Calculated properties

Co<sub>5</sub>O<sub>8</sub>Sb (space group R-3m, #166) by PBE+U → formation enthalpy -1.51 eV per atom